InAlAsSb [No. 156], neutral As antisite on the Sb site (As_Sb) (next to 4 In), 32-atom cell, from the pure elements by LAK (remark: doubtful: it includes the strain energy of another functional's geometry) -> energy of formation -0.7 eV